[r2SCAN+rVV10] Ga2Sb4N3P3 (P3m1, #156): mean density of states in a window of roughly ±0.4 eV centred on EF = 0.355 states/eV per atom
[LDA] Cu4PbCdO6 (Pmm2, #25), using the CaCdCu4O6 cell parameters: mean density of states in a window of roughly ±0.4 eV centred on EF = 0.381 states/eV per atom
[rSCAN] BaSr2Ag3O6 (C2/m): mean density of states in a window of roughly ±0.4 eV centred on EF = 0.155 states/eV per atom
[WC] Tl2Zn4NbTa (P4/mmm, #123), (110) in-plane biaxial strain of +1%: mean density of states in a window of roughly ±0.4 eV centred on EF = 0.320 states/eV per atom
[r2SCAN+rVV10] Sn3CuO4 (P4mm, #99), (001) in-plane biaxial strain of +1%: mean density of states in a window of roughly ±0.4 eV centred on EF = 0.202 states/eV per atom, E_strain = 2.054 meV/atom, average in-plane stress (σxx + σyy)/2 (tensile > 0) = 2.132 GPa
[mBEEF] Al3B4N5As2 (Imm2, #44): mean density of states in a window of roughly ±0.4 eV centred on EF = 0.106 states/eV per atom
[PBEsol] Co2USi2 (Fmmm, #69), +3% (001) biaxial strain, out-of-plane dimension fixed: mean density of states in a window of roughly ±0.4 eV centred on EF = 1.596 states/eV per atom, spin polarisation near the Fermi level = 10.56 %, highest spin magnetic moment among all atomic sites = 1.508 Bohr magnetons, E_strain = 21.80 meV/atom, average in-plane stress (σxx + σyy)/2 (tensile > 0) = 7.981 GPa
[LDA] Bi2InAlSc8N4 (Imm2, #44), (001) in-plane biaxial strain of +3%: mean density of states in a window of roughly ±0.4 eV centred on EF = 0.519 states/eV per atom